According to HSE, the (1 1 0) surface of BeCdSi2As4 in I-4 (outermost layer As, subsurface BeSi, from the bulk band edges) has an ionisation energy of 5.59 eV.
At the r²SCAN level, the (1 0 0) surface of anhydrite (anhydrous calcium sulfate) in Cmcm (outermost layer O, subsurface CaSO2, from the bulk band edges) shows an ionisation energy of 7.98 eV.
At the HSE level, the (0 0 1) surface of C10H14CdN4O4 in P-1 (outermost layer H, subsurface H and H, from the bulk band edges) shows an ionisation energy of 6.56 eV.
At the r²SCAN level, the (0 0 1) surface of inverse spinel dizinc stannate in Imma (outermost layer Zn, subsurface 2 O, from the bulk band edges) shows an ionisation energy of 5.86 eV. When Zn2SnO4 (Fd-3m) is measured, the ionisation energy is 7.94 eV.
According to r²SCAN, the (0 1 1) surface of ordered Sn0.75Ge0.25O2 in Immm (outermost layer 2 O, subsurface 2 Sn, from the bulk band edges) has an ionisation energy of 8.39 eV.
At the r²SCAN level, the (1 0 1) surface of copper monoxide (CuO) in P42/mmc (outermost layer O, subsurface 2 Cu, from the bulk band edges) shows an ionisation energy of 5.47 eV. Experimentally, CuO (monoclinic, C2/c) has an ionisation energy of 5.42 eV.
At the r²SCAN level, the (0 1 0) surface of AgScCr2O8·2H2O in P-1 (outermost layer H, subsurface half a plane of O2H2 and O, from the bulk band edges) shows an ionisation energy of 6.27 eV.
At the r²SCAN level, the (0 1 0) surface of BaCuF4 in Cmc21 (outermost layer F, subsurface F and Ba, from the bulk band edges) shows an ionisation energy of 6.15 eV.
At the HSE level, the (0 0 1) surface of Al4(P2S6)3 in C2 (outermost layer 9 S, subsurface 3 P, from the bulk band edges) shows an ionisation energy of 6.87 eV.
At the HSE level, the (0 0 1) surface of Sr5Ge2N6 in C2/c (outermost layer Sr, subsurface N, from the bulk band edges) shows an ionisation energy of 2.66 eV.
According to r²SCAN+rVV10, the (1 1 0) surface of ordered In0.75Al0.25As in P-43m (outermost layer As, subsurface 2 In, from the bulk band edges) has an ionisation energy of 5.23 eV.
According to HSE, the (1 1 0) surface of Y3MoO7 in C2221 (outermost layer half a plane of O, subsurface 2 O, 2 Y, 2 Y, 2 O, 2 O and 3 O, from the bulk band edges) has an ionisation energy of 5.40 eV.
At the HSE level, the (010) surface of LaMg2NbN4 in Pmn21 (ending in Mg2N2 over N, from the bulk band edges) shows an ionisation energy of 5.33 eV.
At the HSE level, the (1 3 1) surface of Ca5CoO6 in C2/m (outermost layer Ca5CoO6, subsurface Ca5CoO6, from the bulk band edges) shows an ionisation energy of 4.62 eV.
At the r²SCAN level, the (201) surface of Sr2ZnGe2OS6 in P-421m (ending in S over S, from the bulk band edges) shows an ionisation energy of 6.67 eV.
According to HSE, the (0 1 1) surface of Sr2P2S6 in P21/c (outermost layer SrS, subsurface 2 S, from the bulk band edges) has an ionisation energy of 6.16 eV.